DFT results

the Fe-Co-Al compound FeCoAl2 (#123) was studied in PBEsol+DMFT, where its largest long-lived d-shell local moment in the paramagnetic state equals 0.442 Bohr magnetons, its largest instantaneous d-electron local moment equals 1.659 Bohr magnetons and its quasi-particle mass in units of the bare band mass equals 1.571.
lead ruthenium tantalum oxide (Pb2RuTaO6) (#123) (under biaxial strain of -1% in the (110) plane) was studied in PBEsol+DMFT, where its largest long-lived d-shell local moment in the paramagnetic state equals 0.538 Bohr magnetons, its largest instantaneous d-electron local moment equals 1.351 Bohr magnetons and its quasi-particle mass in units of the bare band mass equals 1.812.
the Ru-Fe-Cu compound RuFeCu4 (#47) was studied in PBEsol+DMFT, where its largest long-lived d-shell local moment in the paramagnetic state equals 2.390 Bohr magnetons and its largest instantaneous d-electron local moment equals 2.607 Bohr magnetons.
the Fe-Co-Zn compound FeCo3Zn4 (#123) (under biaxial strain of -1.5% in the (001) plane) was studied in PBEsol+DMFT, where its largest long-lived d-shell local moment in the paramagnetic state equals 2.022 Bohr magnetons and its largest instantaneous d-electron local moment equals 2.400 Bohr magnetons.